First-principles data

Q: What does r2SCAN shifted to the HSE06 gap give for monoclinic Ba3TeO6 [P21/c]?
A: The long-wavelength index of refraction is 1.88, the high-frequency dielectric constant is 3.53, the index of refraction n for 589 nm light is 1.91, the zero-frequency electronic birefringence Δn(0) is 0.016, the optical anisotropy Δn (589 nm) is 0.018 and the Abbe number V_d is 45.

Experiment gives LiTaO3 (R3c) a refractive index of 2.18 (single crystal, at 633 nm, listed as n0), an electronic permittivity of 4.53 (single crystal, along c, 300 K, infrared reflectivity fit) and a size of the birefringence of 0.002 (at 632.8 nm).
Q: What does r2SCAN shifted to the HSE06 gap give for rhombohedral LiTaO3 (lithium tantalum oxide) [R3m]?
A: The long-wavelength index of refraction is 1.98, the high-frequency dielectric constant is 3.90, the index of refraction n for 589 nm light is 2.02, the zero-frequency electronic birefringence Δn(0) is 0.068, the optical anisotropy Δn (589 nm) is 0.076 and the Abbe number V_d is 31.

Task: estimate the r2SCAN+rVV10 shifted to the HSE06 gap result for C11H20N2O3 [P1].
Answer: long-wavelength index of refraction 1.59, high-frequency dielectric constant 2.52, index of refraction n for 589 nm light 1.60, zero-frequency electronic birefringence Δn(0) 0.066, optical anisotropy Δn (589 nm) 0.070 and Abbe number V_d 62

Task: estimate the r2SCAN+rVV10 shifted to the HSE06 gap result for rhombohedral Tl2ScInBr6 (thallium scandium indium bromide) [R-3].
Answer: long-wavelength index of refraction 2.13, high-frequency dielectric constant 4.55, index of refraction n for 589 nm light 2.26, zero-frequency electronic birefringence Δn(0) 0.059, optical anisotropy Δn (589 nm) 0.067 and Abbe number V_d 11